formula & space group & case & theory & remark & result \\
\hline
Sr2MnGe2O7 & P-421m & neutral O vacancy (site 3 of 3), 48-atom cell, from the pure elements & DFT (PBEsol) & - & ΔE$_f$ 3.31 eV \\
Ba$_3$SiCl$_2$ & Immm, no. 71 & $\mathrm{Te_{Cl}}$, on 1 of 10 sublattice sites & r2SCAN meta-GGA & - & energy of substitution 0.92 eV \\
Cu$_6$TaVTe$_8$ & P$\bar{4}$m2, no. 115 & neutral $\mathrm{Vac_{Te}}$ (next to 3 Cu and 1 Ta), 32-atom host supercell, chemical potentials taken from the elemental phases & DFT-LDA & doubtful: it includes the strain energy of another functional's geometry & ΔE$_f$ 4.04 eV \\
BaMg$_5$Al$_2$ & Immm, no. 71 & $\mathrm{Sr_{Ba}}$, Sr doping level: 12.5% & rev-vdW-DF2 & - & mean density of states in a window of roughly ±0.4 eV centred on E$_F$ 0.432 states/eV per atom \\
ZrCuSi & Pnma & Zn substituting for Cu, 1 in 8 & DFT (PBEsol) & - & mean density of states in a window of roughly ±0.4 eV centred on E$_F$ 0.426 states/eV per atom \\
Zr$_2$Sn$_3$S$_7$Se$_3$ & Cm, no. 8 & - & TM & doubtful: it includes the strain energy of another functional's geometry & formation energy per atom -0.93 eV atom⁻¹ \\
LaPdIn$_2$ & Cmcm, no. 63 & - & DFT (PBEsol) & - & mean density of states in a window of roughly ±0.2 eV centred on E$_F$ 0.708 states/eV per atom \\
Ta$_2$AlC MAX phase & - & $\mathrm{Ag_{Ta}}$, on 1 of 16 sublattice sites & r²SCAN+SOC & - & mean density of states in a window of roughly ±0.4 eV centred on E$_F$ 0.307 states/eV per atom \\